Simulation summary

| compound | space group | system | theory | defect formation energy [eV] |
|---|---|---|---|---|
| Ti3SnC | Cmcm | neutral Ti vacancy, site 8f at 0 0.38 0.04, Ti-rich | r2SCAN | 3.45 |